{"compound": "α-lead(II) orthovanadate", "method": "r2SCAN+rVV10", "bulk elastic modulus [GPa]": 50}
{"compound": "orthorhombic Au2O(SeO3)2", "space_group": "Pba2, orthorhombic", "method": "HSE06, on the structure from r2SCAN, of the electrons alone, at long wavelengths", "optical birefringence from the HSE06 hybrid functional": 0.277, "HSE06 refractive index": 2.173}
{"compound": "LiLuPd2", "space_group": "P4/mmm", "method": "phonons alone in PBEsol, at 300 K", "300 K mean free path of conduction electrons [nm]": 23.4}
{"compound": "monoclinic ordered BiOBr0.5Cl1.5", "space_group": "P2_1/m, monoclinic", "method": "r2SCAN+rVV10", "net magnetization [μB per atom]": 0.00}
{"compound": "rhombohedral KSrCeSbO6", "space_group": "R3, rhombohedral", "method": "r2SCAN+rVV10", "computed band-gap energy [eV]": 2.44}
{"compound": "tetragonal In4SiO4", "space_group": "I4_1/a, tetragonal", "method": "G0W0 from r2SCAN (with r2SCAN's spin-orbit coupling added)", "computed min. direct gap (G0W0, incl. SOC) [eV]": 1.21, "computed direct QP gap minus fundamental QP gap (G_0W_0, SOC included) [eV]": 0.24}
{"compound": "monoclinic SrBO2(ClO2)", "space_group": "Cm, monoclinic", "method": "r2SCAN", "computed smallest direct band-gap energy Eg,dir [eV]": 3.35}
{"compound": "cubic WZn7", "space_group": "Fm-3m, cubic", "method": "r2SCAN", "V/N [Å^3/atom]": 14.3}
{"compound": "orthorhombic MgTa2S4", "space_group": "Imm2, orthorhombic", "method": "G0W0 from r2SCAN", "minimum direct G0W0 band gap (r2SCAN starting point) [eV]": 0.96, "r2SCAN-based G0W0 direct–fundamental gap difference [eV]": 0.36}
{"compound": "tetragonal SrPdPtH3", "space_group": "I4mm, tetragonal", "method": "PBEsol", "E_form [eV atom⁻¹]": -0.47}
{"compound": "triclinic CaTa2(BO3)4", "space_group": "P-1, triclinic", "method": "HSE06, on the structure from r2SCAN", "electronic contribution to the relative permittivity at the HSE06 level": 3.17}
{"compound": "orthorhombic CaPb2AuO6", "space_group": "Cmmm, orthorhombic", "method": "PBEsol", "E_form [eV atom⁻¹]": -1.25}
{"compound": "hexagonal sodium tin trifluoride (NaSnF3)", "space_group": "P6_3mc, hexagonal", "method": "r2SCAN", "mass per unit volume [g/cc]": 3.73, "E_compound − E_competing phases [meV atom⁻¹]": 44, "cohesive energy of the solid [eV atom⁻¹]": 4.01}
{"compound": "orthorhombic ThCu2P2", "space_group": "Pnma, orthorhombic", "method": "r2SCAN", "computed band-gap energy [eV]": 0.00}
{"compound": "trigonal TlMnIO6", "space_group": "P312, trigonal", "method": "r2SCAN+U", "E_form [eV atom⁻¹]": -0.99}
{"compound": "rhombohedral AuSn2P", "space_group": "R-3m, rhombohedral", "method": "r2SCAN+rVV10", "width of the hyperbolic energy window [eV]": 0.00, "chroma C*": 2, "perceptual lightness L*": 88, "CIE a*": 2, "b*": -1, "minimum plasma energy over polarizations [eV]": 7.33}
{"compound": "orthorhombic Na2PdTeSe", "space_group": "Cmc2_1, orthorhombic", "method": "r2SCAN", "net magnetization [μB per atom]": 0.00}
{"compound": "rosiaite-type lead metaantimonate", "method": "G0W0 from r2SCAN (with r2SCAN's spin-orbit coupling added)", "computed direct QP gap minus fundamental QP gap (G_0W_0, SOC included) [eV]": 0.47}
{"compound": "rhombohedral CsBaF3", "space_group": "R3c, rhombohedral", "method": "HSE06", "computed band-gap energy [eV]": 7.64}
{"compound": "trigonal BaMg2IrH8", "space_group": "P-3m1, trigonal", "method": "r2SCAN+rVV10, for the best-conducting or the mean polarisation", "lowest plasmon energy for the most conductive or the average polarisation [eV]": 1.83}
{"compound": "rhombohedral digallium trisulfide (Ga2S3)", "space_group": "R-3m, rhombohedral", "method": "r2SCAN+D4", "me* [m₀]": 0.27}
{"compound": "tetragonal BaCdTe2", "space_group": "I4/mcm, tetragonal", "system": "temperature: 300, carriers: electrons, doping: 19", "method": "r2SCAN", "clamped-ion permittivity ε∞ used for AMSET transport calculations": 8.0}
{"compound": "rhombohedral K3Tl3As2", "space_group": "R32, rhombohedral", "method": "r2SCAN+rVV10", "mass per unit volume [g/cc]": 4.92, "E_compound − E_competing phases [meV atom⁻¹]": 111, "cohesive energy of the solid [eV atom⁻¹]": 2.25}
{"compound": "ammonium bromide phase III", "experiment": "NH4Br (solid, Pm-3m): formation enthalpy -64.57 kcal/mol (298 K)", "method": "r2SCAN+D4", "E_form [eV atom⁻¹]": -0.59}